Q: What does DFT (PBEsol) give for NiPt (Amm2) (+1% uniaxial strain along [001])?
A: The reflectance (589 nm) is 69.79 %, the index of refraction at 589 nm is 2.443, the extinction coefficient k at 589 nm is 4.527, the index of refraction at 193 nm is 1.417 and the extinction coefficient k at 193 nm is 1.584.

Q: What does DFT (PBEsol) give for V4Mo3Ru (P4/mmm, tetragonal)?
A: The reflectance (589 nm) is 59.39 % and the index of refraction at 193 nm is 0.775.

Q: What does DFT (PBEsol) give for W2C (P-31m, trigonal) ((11-20) biaxial strain, ε∥ = +2%, ε⊥ = 0)?
A: The reflectance (589 nm) is 48.82 %, the index of refraction at 589 nm is 3.381, the extinction coefficient k at 589 nm is 2.689, the index of refraction at 193 nm is 2.264 and the extinction coefficient k at 193 nm is 2.248.

Q: What does mBEEF give for LiCoN (Pmn21) (+4.5% biaxial strain in the (010) plane)?
A: The reflectance (589 nm) is 54.48 %, the index of refraction at 589 nm is 3.263, the extinction coefficient k at 589 nm is 3.240, the index of refraction at 193 nm is 1.690 and the extinction coefficient k at 193 nm is 1.500.

Task: estimate the r²SCAN+rVV10 result for Y2CuInO5 (P3m1, trigonal).
Answer: reflectance (589 nm) 14.11 %, index of refraction at 589 nm 2.147, extinction coefficient k at 589 nm 0.307, index of refraction at 193 nm 2.402 and extinction coefficient k at 193 nm 0.760

Task: estimate the G0W0+BSE result for Sr2OTe (P4/nmm).
Answer: reflectance (589 nm) 17.04 % and index of refraction at 589 nm 2.406

Task: estimate the BEEF-vdW result for TaNi6Cd (P4/mmm) (-3% biaxial strain in the (001) plane, other dimensions held).
Answer: reflectance (589 nm) 62.69 %, index of refraction at 589 nm 2.896, extinction coefficient k at 589 nm 3.983, index of refraction at 193 nm 1.147 and extinction coefficient k at 193 nm 1.961

Task: estimate the r2SCAN meta-GGA result for Cu3Sn (P63/mmc) (+2.4% biaxial strain in the (11-20) plane, other dimensions held).
Answer: reflectance (589 nm) 65.79 %, index of refraction at 589 nm 2.745, extinction coefficient k at 589 nm 4.251, index of refraction at 193 nm 1.120 and extinction coefficient k at 193 nm 2.065

Task: estimate the r2SCAN meta-GGA result for Hf2Fe2Ir2InGa (P-4m2, tetragonal).
Answer: reflectance (589 nm) 52.35 %, index of refraction at 589 nm 4.296, extinction coefficient k at 589 nm 2.832, index of refraction at 193 nm 1.916 and extinction coefficient k at 193 nm 2.405

Q: What does MVS give for Ti4N5 (I4/m) (+5.4% shear strain between [110] and [001])?
A: The reflectance (589 nm) is 38.80 %, the index of refraction at 589 nm is 3.589, the extinction coefficient k at 589 nm is 1.550, the index of refraction at 193 nm is 2.163 and the extinction coefficient k at 193 nm is 1.924.

Q: What does DFT (PBEsol) give for Zr3NbTi2Ge4 (Amm2, orthorhombic) (+1.6% equibiaxial strain in (100))?
A: The reflectance (589 nm) is 49.95 %, the index of refraction at 589 nm is 3.446, the extinction coefficient k at 589 nm is 2.788, the index of refraction at 193 nm is 1.798 and the extinction coefficient k at 193 nm is 2.800.

Task: estimate the DFT (PBEsol) result for Sr2Pt4Si3 (I-4m2, tetragonal) ((100) biaxial strain, ε∥ = -3%, ε⊥ = 0).
Answer: reflectance (589 nm) 47.78 %, index of refraction at 589 nm 2.890, extinction coefficient k at 589 nm 2.647, index of refraction at 193 nm 1.498 and extinction coefficient k at 193 nm 1.620

Task: estimate the r2SCAN meta-GGA result for CdIrSn2 (Cmcm, orthorhombic).
Answer: reflectance (589 nm) 52.94 %, index of refraction at 589 nm 3.711, extinction coefficient k at 589 nm 3.058, index of refraction at 193 nm 1.060 and extinction coefficient k at 193 nm 2.476

Q: What does DFT (PBEsol) give for Ru2AgCu5 (P3m1, trigonal)?
A: The reflectance (589 nm) is 67.58 %, the index of refraction at 589 nm is 2.463, the extinction coefficient k at 589 nm is 4.289, the index of refraction at 193 nm is 1.007 and the extinction coefficient k at 193 nm is 1.902.

Task: estimate the N12 result for AlBPSb (Pm, monoclinic) (-3% equibiaxial strain in (001)).
Answer: reflectance (589 nm) 35.62 %, index of refraction at 589 nm 3.730, extinction coefficient k at 589 nm 0.894, index of refraction at 193 nm 1.329 and extinction coefficient k at 193 nm 2.800

Task: estimate the DFT (PBEsol) result for Ga2Al4As3Sb3 (P3m1, trigonal).
Answer: reflectance (589 nm) 40.75 %, index of refraction at 589 nm 4.334, extinction coefficient k at 589 nm 0.898, index of refraction at 193 nm 0.869 and extinction coefficient k at 193 nm 2.365